[DFT-LDA] Zr3HfTi2Pd6 [Cmmm] (remark: doubtful: it includes the strain energy of another functional's geometry): enthalpy of mixing ΔH_mix from the P4/mmm end members ZrTiPd2 and ZrHfPd2 = 3.245 meV/atom